Simulation summary

crystal	case	functional	remark	result
amorphous InGaZnO4 (cooled at 3 K/ps)	O atom (neighbours Zn at 1.98 Å (which has 4 O), In at 2.13 Å (6 O), Ga at 2.18 Å (5 O), In at 2.20 Å (6 O)), defect-free, quenched sample 1, 1 eV broadening, energy scale calibrated to ZnO's measured peak	LAK with a full core hole on r2SCAN geometries	not checked against measurements; a learned potential made the glass	peak cross-section of the O K-edge absorption (1st of 2 peaks) 1.10 Mb; peak cross-section of the O K-edge absorption (2nd of 2 peaks) 0.83 Mb
amorphous mixed oxide of indium, gallium and zinc in the atomic proportions 5:1:6	O atom (neighbours In at 2.06 Å (which has 6 O), In at 2.07 Å (5 O), Zn at 2.25 Å (5 O), In at 2.27 Å (6 O)), quenched structure 1, no defects, broadening of 1 eV, energy axis shifted so the ZnO peak matches experiment	LAK with a full core hole on r2SCAN geometries	not checked against measurements; a learned potential made the glass	peak cross-section of the O K-edge absorption (1st of 3 peaks) 0.99 Mb; peak cross-section of the O K-edge absorption (2nd of 3 peaks) 0.91 Mb; peak cross-section of the O K-edge absorption (3rd of 3 peaks) 0.91 Mb
amorphous In-Zn oxide (In:Zn = 1:1)	O atom (neighbours Zn at 1.91 Å (which has 4 O), Zn at 2.02 Å (5 O), Zn at 2.06 Å (4 O), In at 2.23 Å (6 O)), defect-free, quenched sample 4, 1 eV broadening, energy scale calibrated to ZnO's measured peak	r2SCAN with half a core hole	not checked against measurements; a learned potential made the glass	peak cross-section of the O K-edge absorption (1st of 2 peaks) 1.19 Mb; peak cross-section of the O K-edge absorption (2nd of 2 peaks) 0.60 Mb
amorphous-phase In2O3	O atom (neighbours In at 2.16 Å (which has 5 O), In at 2.20 Å (5 O), In at 2.22 Å (5 O), In at 2.28 Å (6 O); 2.6 Å from the defect) at an O vacancy (charge +2; the missing O was bonded to 3 In; nearest metals In at 2.2 Å, In at 2.6 Å, In at 2.7 Å, In at 3.4 Å and In at 3.7 Å), spectrum broadened by 1 eV, photon energies calibrated using the experimental ZnO peak	r2SCAN with a full core hole	not checked against measurements; a learned potential made the glass; includes a lasting rearrangement of the glass	peak cross-section of the O K-edge absorption (1st of 3 peaks) 1.05 Mb; peak cross-section of the O K-edge absorption (2nd of 3 peaks) 0.58 Mb; peak cross-section of the O K-edge absorption (3rd of 3 peaks) 0.65 Mb
amorphous In-Ga-Zn oxide (In:Ga:Zn = 3:1:2)	mean spectrum of 8 random O atoms, defect-free, quenched sample 3, 1 eV broadening, energy scale calibrated to ZnO's measured peak	r2SCAN with half a core hole	not checked against measurements; a learned potential made the glass	peak cross-section of the O K-edge absorption (1st of 2 peaks) 0.95 Mb; peak cross-section of the O K-edge absorption (2nd of 2 peaks) 0.89 Mb
amorphous In-Ga-Zn oxide (In:Ga:Zn = 1:3:6)	O atom (neighbours Ga at 1.93 Å (which has 4 O), Zn at 1.96 Å (3 O), Zn at 1.97 Å (4 O), In at 2.25 Å (6 O); 2.26 Å from the defect) at an O vacancy (charge 0; the missing O was bonded to 2 In, 1 Ga and 1 Zn; nearest metals Zn at 1.8 Å, In at 1.8 Å, Ga at 2.3 Å, In at 2.6 Å and Zn at 3.3 Å), 1 eV broadening, energy scale calibrated to ZnO's measured peak	r2SCAN with a full core hole	not checked against measurements; a learned potential made the glass; it may ionize in a larger cell	peak cross-section of the O K-edge absorption (1st of 4 peaks) 0.91 Mb; peak cross-section of the O K-edge absorption (2nd of 4 peaks) 0.90 Mb; peak cross-section of the O K-edge absorption (3rd of 4 peaks) 0.55 Mb; peak cross-section of the O K-edge absorption (4th of 4 peaks) 0.36 Mb
amorphous In-Ga oxide (In:Ga = 1:1)	O atom (neighbours In at 2.05 Å (which has 5 O), In at 2.09 Å (6 O), In at 2.09 Å (6 O)), defect-free, quenched sample 2, rearranged to a lower form, 1 eV broadening, energy scale calibrated to ZnO's measured peak	r2SCAN with half a core hole	not checked against measurements; a learned potential made the glass	peak cross-section of the O K-edge absorption (1st of 3 peaks) 0.94 Mb; peak cross-section of the O K-edge absorption (2nd of 3 peaks) 0.92 Mb; peak cross-section of the O K-edge absorption (3rd of 3 peaks) 0.96 Mb
amorphous mixed oxide of indium, gallium and zinc in the atomic proportions 2:1:2	O atom (neighbours Zn at 2.00 Å (which has 4 O), In at 2.09 Å (6 O), In at 2.10 Å (5 O)), quenched structure 1, no defects, broadening of 1 eV, energy axis shifted so the ZnO peak matches experiment	LAK with a full core hole on r2SCAN geometries	not checked against measurements; a learned potential made the glass	peak cross-section of the O K-edge absorption (1st of 3 peaks) 0.67 Mb; peak cross-section of the O K-edge absorption (2nd of 3 peaks) 0.88 Mb; peak cross-section of the O K-edge absorption (3rd of 3 peaks) 0.42 Mb
amorphous mixed oxide of indium, gallium and zinc in the atomic proportions 1:1:2	O atom (neighbours Ga at 1.80 Å (which has 4 O), Zn at 1.92 Å (4 O), In at 2.08 Å (5 O)), quenched structure 2, no defects, broadening of 1 eV, energy axis shifted so the ZnO peak matches experiment	r2SCAN with a full core hole	not checked against measurements; a learned potential made the glass	peak cross-section of the O K-edge absorption (the only peak) 1.27 Mb
amorphous-phase Ga2O3	O atom (neighbours Ga at 1.85 Å (which has 5 O), Ga at 1.87 Å (4 O), Ga at 1.92 Å (5 O)), quenched structure 3, no defects, broadening of 1 eV, energy axis shifted so the ZnO peak matches experiment	r2SCAN with a full core hole	not checked against measurements; a learned potential made the glass	peak cross-section of the O K-edge absorption (1st of 3 peaks) 1.37 Mb; peak cross-section of the O K-edge absorption (2nd of 3 peaks) 0.61 Mb; peak cross-section of the O K-edge absorption (3rd of 3 peaks) 0.65 Mb
amorphous mixed oxide of indium, gallium and zinc in the atomic proportions 4:2:3	O atom (of a hydroxyl; neighbours Zn at 2.09 Å (which has 5 O), In at 2.18 Å (6 O), In at 2.34 Å (6 O); H at 0.994 Å; 0.99 Å from the defect) at interstitial H (charge +1; as a hydroxyl; nearest metals Zn at 2.3 Å, In at 2.6 Å, In at 2.6 Å, Zn at 2.6 Å and In at 3.0 Å), spectrum broadened by 1 eV, photon energies calibrated using the experimental ZnO peak	r2SCAN with half a core hole	not checked against measurements; a learned potential made the glass; the structure isn't a minimum in HSE06; includes a lasting rearrangement of the glass	peak cross-section of the O K-edge absorption (1st of 2 peaks) 0.85 Mb; peak cross-section of the O K-edge absorption (2nd of 2 peaks) 1.19 Mb
amorphous In-Ga-Zn oxide (In:Ga:Zn = 4:1:1)	O atom (neighbours Ga at 1.90 Å (which has 5 O), In at 2.12 Å (6 O), In at 2.22 Å (6 O), Zn at 2.27 Å (5 O)), defect-free, quenched sample 4, rearranged to a lower form, 1 eV broadening, energy scale calibrated to ZnO's measured peak	r2SCAN with half a core hole	not checked against measurements; a learned potential made the glass	peak cross-section of the O K-edge absorption (1st of 2 peaks) 1.17 Mb; peak cross-section of the O K-edge absorption (2nd of 2 peaks) 1.18 Mb
amorphous mixed oxide of indium, gallium and zinc in the atomic proportions 5:1:3	O atom (neighbours Zn at 1.96 Å (which has 4 O), In at 2.04 Å (5 O), In at 2.15 Å (5 O), In at 2.41 Å (6 O)), quenched structure 4, no defects, broadening of 1 eV, energy axis shifted so the ZnO peak matches experiment	LAK with a full core hole on r2SCAN geometries	not checked against measurements; a learned potential made the glass	peak cross-section of the O K-edge absorption (1st of 2 peaks) 0.89 Mb; peak cross-section of the O K-edge absorption (2nd of 2 peaks) 0.78 Mb